First-principles data

PBEsol gives SrSc2O4 in Pnma (remark: without LO-TO splitting) a top optical phonon of 631 cm-1.
BEEF-vdW gives Cs2TeN2 in R-3m (remark: without LO-TO splitting) a top optical phonon of 2279 cm-1.
SevenNet-l3i5+D3(BJ) (machine-learned potential) gives trigonal Al3B3As4Sb2 in P3m1 (remark: without LO-TO splitting) a top optical phonon of 709 cm-1.
r²SCAN gives Cd3HgS4 in Amm2 (remark: without LO-TO splitting) a top optical phonon of 295 cm-1.
PET-OMAD-S (machine-learned potential) gives ZrZnAg2 in I-4m2 (remark: without LO-TO splitting) a top optical phonon of 197 cm-1.
r²SCAN gives orthorhombic ordered In0.5Ga0.5N in Pmn21 (remark: without LO-TO splitting) a top optical phonon of 664 cm-1.
PBEsol gives monoclinic AuAgBa2O4 in C2/m (under +2.25% shear between [100] and [001]) (remark: without LO-TO splitting) a top optical phonon of 558 cm-1.
PBEsol gives cubic Ag5Ca in F-43m (remark: without LO-TO splitting) a top optical phonon of 251 cm-1.